DFT results

formula, space group, case, theory, remark, result
rhombohedral Mg3Pb4S7, R-3m, "v_S⁰ center (site 4 of 4), 42 atoms per supercell", DFT-r2SCAN, -, mean outward shift of the defect site's first shell of neighbours 0.292 Å; largest shift of a host atom 0.348 Å
rhombohedral BaPbTa15O32, R3, -, DFT-HSE06, -, formation energy -2.75 eV/atom
orthorhombic NaO(110), Cmce, 6.4 Å slab, DFT-PBEsol, -, surface energy 0.56 J/m2
monoclinic Cu3AgZn2Si2Te8, C2, -, DFT-PBEsol, -, volume 26.8 Å³/atom
monoclinic Pt5In, C2/m, -, r²SCAN-L, -, density of states within about 0.2 eV of the Fermi level 0.912 states/eV per atom
RuPdGaAl, Pmmm, -, DFT-HSE06, -, density of states within about 0.4 eV of the Fermi level 0.192 states/eV per atom
orthorhombic ZrCoSi(100), Pnma, 16.0 Å slab, DFT-PBEsol, -, surface energy 2.56 J/m2
CdHg6Te7, P1, "neutral Cd-on-Hg antisite (site 4 of 6), 28-atom cell", DFT-PBEsol, -, mean outward shift of the defect site's first shell of neighbours -0.005 Å; largest shift of a host atom 0.010 Å
PdNiZnIn, F-43m, "(110) surface, 10.9 Å film", DFT-PBEsol, -, work function 4.65 eV
tetragonal HfZrNb4Al8, P4/mmm, -, SevenNet-0 (machine-learned potential), -, shear modulus (Hill average) 24.47 GPa; Young's modulus (Hill average) 68.87 GPa; highest zone-centre vibration of the computed cell 405.0 cm⁻¹; energy of mixing from ZrNb2Al4 and HfNb2Al4 in the I4/mmm structure 0.214 meV/atom; Poisson's ratio (Hill average) 0.407; longitudinal speed of sound in a polycrystal 5.239 km/s
TaPt2Ni, Pmmn, "(100) surface, 8.8 Å film", DFT-HSE06, doubtful: it includes the strain energy of another functional's geometry, surface energy 2.22 J/m2
hexagonal TaNb2AlB8, P6/mmm, "Ta-site vanadium, sublattice concentration 1/4", DFT-r2SCAN, -, density of states within about 0.4 eV of the Fermi level 0.259 states/eV per atom
rhombohedral Al5P3AsSb(11-20), R3m, 8.0 Å slab, DFT-HSE06, -, computed band gap 1.50 eV
tetragonal Cs2VF4(100), I4/mmm, 4.2 Å slab, DFT-PBEsol, not the ground state, magnetic moment 0.43 μB/atom
AgCuIn2Se2Te2, C2, "Bi substituting for Te, 1 in 8", DFT-r2SCAN, -, net spin moment of the cell 1 μB; largest spin moment on one atom 0.220 μB
Ta2W2Se7Te, Pm, "Nb substituting for Ta (next to 5 Se and 1 Te), 1 in 4", rVV10, -, substitution energy -0.26 eV
SrNiF4, -, "film with its surfaces parallel to the (010) planes, slab thickness of about 7 Å, indexed in the ordered cell, F atoms nearest the surface replaced with H", DFT-r2SCAN, -, electron affinity 3.82 eV
tetragonal Sr2H2BrI, P4mm, -, AM05, -, computed widest gap near the Fermi level 3.411 eV; computed gap between filled and empty levels 3.411 eV
tetragonal Ta2Ir2AlSb(110), I-42d, 6.4 Å slab, HSEsol, doubtful: it includes the strain energy of another functional's geometry, surface energy 2.62 J/m2
CaAgGe2, -, "film with its surfaces parallel to the (010) planes, slab thickness of about 8 Å, indexed in the ordered cell, Ag atoms nearest the surface replaced with Au", HISS, -, density of states within about 0.2 eV of the Fermi level 0.387 states/eV per atom
La2Zn3AlGe4, P-4m2, -, DFT-PBEsol, -, lattice constant a 4.500 Å; lattice constant c 9.705 Å
orthorhombic IrCuAl2, Cmme, -, HISS, -, density of states within about 0.4 eV of the Fermi level 0.055 states/eV per atom
tetragonal Ba2ScSnO6, P4/mmm, -, HISS, -, computed band gap 0.00 eV
trigonal Hf6GeAs2, P31m, -, DFT-r2SCAN, -, density of states within about 0.4 eV of the Fermi level 0.395 states/eV per atom